| compound | space group | system | method | result | experiment |
|---|---|---|---|---|---|
| GaAlI₄ (gallium aluminum iodide) | I4₁/a | - | HSE06 | net moment 0.00 μB per atom | - |
| VO (vanadium oxide) | P2/c | - | r2SCAN+U | energy of formation -2.10 eV per atom | VO (face-centred cubic, Fm-3m): formation enthalpy -2.238 eV/atom (298 K) |
| BiFe2SbO6 | Cmc21 | - | r2SCAN+U | density 6.58 g/cm³ | - |
| VTc2O6 | P42/mnm | - | r2SCAN+U | largest altermagnetic splitting 0.23 eV; mean altermagnetic splitting 0.031 eV; lead of the best altermagnetic order over the best other 0.8 meV per magnetic atom | - |
| KNa2MnGa2O6(OH)4 | P1 | - | HSE06 | calculated least direct gap 2.29 eV; calculated band gap with spin-orbit coupling 2.23 eV | - |
| Li₇Mn₉Rh₇O₃₂ (lithium manganese rhodium oxide) | P1 | - | r2SCAN+U | calculated band gap 0.90 eV | - |
| intermetallic La₂Co₃Ni₇ | P6/mmm | - | r2SCAN | density 8.44 g/cm³; energy above competing phases 51 meV/atom; cohesive energy 4.69 eV/atom; states at Fermi level 0.98 per eV per atom | - |
| orthorhombic LaYO3 | Pnma | (121) surface | r2SCAN | surface energy 1.13 J/m² | - |